{"compound": "Cu2AgSb", "space_group": "P4/mmm, No. 123", "method": "r²SCAN", "heat of formation [eV per atom]": 0.15}
{"compound": "EuAgTeF", "space_group": "P4/nmm, No. 129", "method": "SevenNet-l3i5 (machine-learned potential)", "heat of formation [eV per atom]": -1.91}
{"compound": "Ga2S2Te", "space_group": "R-3m, No. 166", "method": "rev-vdW-DF2", "heat of formation [eV per atom]": -0.45}
{"compound": "Hf2Ir2Co2GaAl", "space_group": "P-4m2, No. 115", "method": "GGA-PBEsol", "heat of formation [eV per atom]": -0.73}